Simulation summary

[r²SCAN] a-InGaZnO (In:Ga:Zn = 4:1:1), In atom (bonded to 5 O; 3.21 Å from the defect) at an O vacancy holding one H (charge -1; as H on metal; the missing O was bonded to 1 In and 2 Ga; nearest metals Ga at 1.6 Å, In at 1.7 Å, Ga at 2.1 Å, In at 3.5 Å and In at 3.6 Å) (remark: not checked against measurements; a learned potential made the glass; it may ionize in a larger cell; metals trap two of the electrons, and in HSE06 such forms are almost never as stable as charge +1; without the cell's charged background, about 0.2 eV higher per unit of positive charge; with the core hole its sign may differ): initial-state In 1s binding-energy shift (relative to its element's mean in the defect-free film) = 0.06 eV, initial-state In 1s binding-energy shift (relative to the same atom without the defect) = 0.08 eV
[HSE06 (partly with r2SCAN force constants) + T-matrix and Boltzmann transport] wurtzite gallium nitride (P6₃mc), phosphorus in an interstitial position, neutral, 1 unpaired electron, averaged over directions (remark: the same calculation in r2SCAN missed its lab check; leaves out scattering by the defect's spin or reorientation; from a small supercell, whose images affect the defect strongly): threshold defect concentration (lowering the lattice thermal conductivity at 300 K by 10%) = 4.7e+18 cm⁻³, threshold defect concentration (lowering the lattice thermal conductivity at 300 K by 50%) = 6.7e+19 cm⁻³
[PBEsol on HSE06 geometries] cubic diamond (carbon), hydrogen–sulfur complex (Hᵢ–S_C), charge 0, spin 1/2, about Cs symmetry, nucleus: S with 1 H at 1.28 Å and 4 C at 1.71 to 1.78 Å, part of the defect and with the most spin: quadrupole coupling eQVzz/h of ³³S = -8.72 MHz, net spin on the atom (in its Voronoi cell) = 0.263 electrons
[HSE06 on r2SCAN geometries] a-InGaZnO (In:Ga:Zn = 3:1:2), O atom (bonded to 1 Ga and 2 Zn; 3.49 Å from the defect) at interstitial H (charge -1; as H on metal; nearest metals Ga at 1.7 Å, In at 1.9 Å, In at 2.3 Å, Zn at 3.2 Å and Ga at 3.5 Å) (remark: such values missed their lab check; a learned potential made the glass; usually not the lowest form at this charge): quadrupole coupling C_Q of ¹⁷O = 4.41 MHz
[rev-vdW-DF2] reaction Ti(CH3)2Cp2* → Ti(CH3)Cp2* + CH3* on Si/Ti-terminated Ti5Si3(0001) (remark: this method missed its lab check; the program warned about an electronic state): activation barrier from the adsorbed reactant = 0.79 eV, energy of the transition state relative to the gas-phase reactant = -1.02 eV
[HSE06] Hf₀.₅Zr₀.₅O₂:(Y,V) in the polar Pca2₁ phase, on 9.38% and 9.38% of cation sites respectively, stress-free, one quasi-random Hf13Zr13Y3V3O64 cell (remark: not checked against measurements; the polar phase is strongly distorted): mean optical permittivity = 4.59
[r²SCAN] monoclinic ZrO2 (P21/c), Y on Zr's site next to a vacancy of O, in its lowest form at each charge (remark: its two charges lie on unlike sites or axes; not checked against measurements): transition level above valence band (+1/0) = 3.07 eV, pressure coefficient of the transition level's height above the valence band (+1/0) = -1 meV/GPa, pressure coefficient of the transition level's depth below the conduction band (+1/0) = 2 meV/GPa
[rev-vdW-DF2] surface reaction CH₃CHCH_ads → CH₂CHCH_ads + H_ads on single-crystal Rh(100) (remark: not checked against measurements): reaction energy (each species adsorbed separately) = -0.37 eV
[optB88-vdW//rev-vdW-DF2] the reaction Ru(CO)3* → Ru(CO)2* + CO* on Al/Ru-terminated RuAl(110) (remark: the same calculation in rev-vdW-DF2 missed its lab check): activation barrier from the adsorbed reactant = 0.06 eV
[DD-PBE0 on HSE06 geometries] c-indium oxide, oxygen–molybdenum complex (Oᵢ–Mo_In), charge 0, spin 1/2, on the In site with 6 O at a mean 2.19 Å, about C1 symmetry, nucleus: In with 6 O at 2.13 to 2.31 Å, 3.31 Å from the atom with the most spin: quadrupole coupling eQVzz/h of ¹¹⁵In = 187 MHz, net spin on the atom (in its Voronoi cell) = 0.009 electrons
[LAK on r2SCAN geometries] amorphous indium-gallium oxide (1:5 In:Ga), O atom (bonded to 3 Ga; 3.56 Å from the defect) at an O vacancy holding two H (charge +2; as one H on metal and a hydroxyl; the missing O was bonded to 3 Ga; nearest metals Ga at 1.9 Å, Ga at 1.9 Å, Ga at 3.1 Å, Ga at 3.8 Å and Ga at 3.9 Å) (remark: such values missed their lab check; a learned potential made the glass): quadrupole coupling C_Q of ¹⁷O = 5.83 MHz
[ωB97M-V/SMD//B3LYP-D4 with 12 explicit outer waters] aqueous [TaO(C2H3O2)(OH)4]²⁻, octahedral, singlet, ligand bound by 1 carboxyl O; ligand, in any protonation state: acetate: total intrinsic atomic orbital charge on the outer waters = -0.66 e